DFT results

[DFT (LDA)] ordered GaP0.25As0.75 in P-4m2, #115, Ge atom occupying a P lattice site, 1 in 4 (remark: doubtful: it includes the strain energy of another functional's geometry): substitution energy = 1.30 eV
[DFT-r2SCAN] wolframite-type nickel molybdate, Re atom occupying a Ni lattice site, 1 in 4 (remark: not the ground state): total magnetization of the cell = 7 μ_B
[DFT-r2SCAN] Cd2Hg4ZnTe7 in Cm, I substituting for Te (site 4 of 7), 1 in 21: lattice constant a = 8.031 Å, b = 4.635 Å, c-axis length = 26.40 Å, avg. dopant–NN distance (4 neighbors) = 3.070 Å, relative variation of the volume per atom = 1.456 %
[OFR2] ordered TaSe2.25S0.75 in Pm, #6: density of states N(E) averaged over approximately EF ± 0.4 eV = 0.209 states/eV per atom
[HSE12] NbPt4Pd2 in C2/m, (100) surface, 8.7 Å film: computed bandgap energy = 0.00 eV
[DFT-r2SCAN] YbCoIn5 in P4/mmm, #123, neutral In-site vacancy (11-fold site), 28-atom cell, from the pure elements: E_form = 1.32 eV
[DFT-PBEsol] Fe2Pt3Ni4 in C2/m, #12: Voigt-Reuss-Hill Poisson ratio ν_VRH = 0.319, longitudinal acoustic velocity (polycrystalline average) = 5.093 km/s, polycrystalline shear wave velocity = 2.624 km/s, Debye temperature from elastic constants = 379.0 K
[HISS] Te2O3F2 in P-1, #2, P atom occupying an O lattice site (site 3 of 3), 1 in 12: computed largest energy gap near the Fermi level = 2.437 eV, computed energy gap between occupied and unoccupied states = 2.437 eV, total magnetization of the cell = 1 μ_B, largest on-site spin moment = 0.582 μ_B
[rVV10] Sb6S2Te7 in P-1, #2, neutral S self-interstitial, 30-atom cell, from the pure elements: E_form = 0.67 eV
[MS-B86bl] YbIr, (110) slab, about 12 Å thick, with Ag for the outermost Ir: density of states N(E) averaged over approximately EF ± 0.2 eV = 0.437 states/eV per atom
[HSEsol] AuAg4In in P3m1, (11-20) surface, 8.9 Å film (remark: doubtful: it includes the strain energy of another functional's geometry): surface energy σ = 0.84 J/m2
[vdW-DF2] Mg2Ir3Zn3 in Amm2, Co substituting for Ir (site 2 of 2), 1 in 9: density of states N(E) averaged over approximately EF ± 0.4 eV = 0.550 states/eV per atom, degree of spin polarisation around EF = -17.47 %, total magnetization of the cell = 1.114 μ_B, largest on-site spin moment = 1.123 μ_B
[DFT (LDA)] chalcopyrite BeCN2: computed bandgap energy = 3.78 eV
[DFT-r2SCAN] NiV2O6 (nickel metavanadate) in C2/c, #15, (001) surface plane, 10.6 Å film: magnetization M = 0.22 μB/atom
[HSE06+D3] Na2PdCl6 (sodium hexachloropalladate(IV)) in R-3, #148, two-dimensional (2D) nanosheet, 1 layer: CBM depth below vacuum = 5.64 eV
[PET-OMAD-S (machine-learned potential)] VTi3C3N in R3m: frequency of the lowest Γ-point optical mode (negative values denote imaginary frequencies) = 164.0 cm^-1